With DFT (r2SCAN), we obtain for monoclinic CsNa2Be6(BO3)5 [No. 5] a magnitude of e²qQ/h at the Na site of 1.87 MHz and a highest Na NQR frequency of 1.02 MHz.
Calculations on monoclinic Ag5SbO4 [No. 12] with DFT (r2SCAN) yield a DOS at the Fermi level (SOC included) of 0.12 per eV per atom.
With DFT (r2SCAN), we obtain for orthorhombic Co3VSe2S2 [No. 35] a B0 of 41 GPa.
Calculations on LaMg8Ni4 [I4/mmm] with DFT (r2SCAN) yield an average Bader volume per La atom of 25.6 Å³, an average Bader volume per Mg atom of 8.7 Å³ and an average Bader volume per Ni atom of 34.5 Å³.
Calculations on monoclinic CrFe2Rh2 [No. 15] with DFT (r2SCAN) yield a site-projected magnetic moment of Cr of -2.97 μB, a site-projected magnetic moment of Fe of 3.11 μB and a site-projected magnetic moment of Rh of 0.51 μB.
Calculations on MgMnVF6 [P42nm] with r2SCAN with spin–orbit coupling yield a MAE/V of -0.086 MJ/m³, a MCA energy of -0.029 meV per magnetic atom and a spin magnetization of 0.21 T.
With r2SCAN+rVV10, we obtain for K2AgPbCl5 [Cmc21] a principal component of the electric field gradient at the silver site of 10.5 ×10²¹ V/m², an Ag-site field-gradient asymmetry parameter of 0.46, a principal component of the electric field gradient at the lead site of 5.20 ×10²¹ V/m² and a Pb-site field-gradient asymmetry parameter of 0.65.
Calculations on tetragonal CoMnFeO4 [No. 91] with r2SCAN+U yield a distance between the nearest manganese and oxygen atoms of 1.94 angstrom, a distance between the nearest cobalt and oxygen atoms of 1.96 angstrom and a distance between the nearest iron and oxygen atoms of 1.98 angstrom.